Fe2Rh4Pt3 [C2/m] / TM (remark: not the ground state; doubtful: it includes the strain energy of another functional's geometry) / formation energy -0.08 eV atom⁻¹
La6Ag5Al, (010) surface slab, about 8 Å thick ({110} on the underlying cubic axes) / HSE12s / DOS within ~0.2 eV of EF 0.821 states/eV per atom